V₂RhC(11-20) (R3m, no. 160), d_slab = 8.5 Å by r²SCAN → calculated electronic band gap 0.00 eV
MgAu2AgAl2 (P-3m1), (10-10) surface, 11.6 Å film by HSE → calculated electronic band gap 0.00 eV